| crystal | case | theory | remark | result |
|---|---|---|---|---|
| clean Rh(111) | ordered monolayer of the carboxylic acid C12H22O2 (R-COOH → RCOO* + ½ H2, R = undec-10-enyl), 4.02 × 10¹⁴ molecules/cm², 1 per cell | optB88-vdW on rev-vdW-DF2 geometries | this kind of calculation missed its lab check; such changes were mostly too negative; noisy by about 0.05 eV | overlayer-induced change in work function ΔW -1.10 eV |
| H-terminated 4H-SiC(000-1), one H per top C atom | etch step (*Si)3CH + F(g) → (*Si)3C• + HF(g) (F• taking H), surface unit cell of 0.98 nm² | RPBE//r2SCAN+rVV10 | not checked against measurements; on the hexagonally stacked one of this polytype's two terraces | ΔE (separated reactants → separated products) -1.72 eV; reaction energy from the separated reactants to the adsorbed products, before desorption -1.98 eV; energy change on desorption of the gaseous product 0.27 eV |